[r²SCAN] NbRuRhCu in Pmmm: E_form = -0.26 eV/atom
[r²SCAN] tetragonal ZrPd5As in P4/mmm: E_form = -0.67 eV/atom
[r²SCAN] tetragonal Ga2Al3P5 in I-4m2: E_form = -0.66 eV/atom
[SCAN] FeB-type HfSi in Pnma (remark: doubtful: it includes the strain energy of another functional's geometry): E_form = -0.81 eV/atom [measured: formation enthalpy -34 kcal/mol, or -0.737 eV/atom (298 K, listed as formation energy)]
[r²SCAN+SOC] monoclinic K5AuBr4 in C2/m (remark: doubtful: it includes the strain energy of another functional's geometry): E_form = -1.69 eV/atom
[GGA-PBEsol] cubic Sc4Rh4Te3S in P-43m: E_form = -1.06 eV/atom
[mBEEF] hexagonal Ba2Zn2SiSn in P-6m2 (remark: doubtful: it includes the strain energy of another functional's geometry): E_form = -0.48 eV/atom
[GGA-PBEsol] Hf4AlPC2 in P-6m2: E_form = -0.94 eV/atom
[PET-MAD-S 1.6 (machine-learned potential)] tetragonal HfVPd2Si4 in P4/mmm: E_form = -0.42 eV/atom
[r²SCAN] BaC2N2Se2 in C2/c: E_form = -0.48 eV/atom
[optPBE-vdW] BaYCuSe3 in Cmcm (remark: doubtful: it includes the strain energy of another functional's geometry): E_form = -1.67 eV/atom
[HSE] trigonal BaCaSi4 in P-3m1 (remark: doubtful: it includes the strain energy of another functional's geometry): E_form = -0.36 eV/atom
[r²SCAN] Ga3Al2As4Sb in Cm: E_form = -0.45 eV/atom
[HSE] tetragonal Mn5Al in P4/mmm (remark: doubtful: it includes the strain energy of another functional's geometry): E_form = 0.26 eV/atom
[LDA] triclinic SbClBr2 in P1 (remark: doubtful: it includes the strain energy of another functional's geometry): E_form = -0.91 eV/atom
[r²SCAN] monoclinic Ag4Ti2SeSTe4 in Cm: E_form = -0.49 eV/atom